Calculated properties

HSE06-D3//r2SCAN+rVV10 gives MoF6 adsorbed on bare bixbyite In2O3(111) (coverage 0.56 per nm², reacted: split into MoOF5 (with O from the surface, on In) and F (on In), 1 Mo-F bond opened) (remark: not checked against measurements; other products may be lower) a ΔE<sub>ads</sub>, reactive, from the gas phase (exothermic < 0) of -4.07 eV.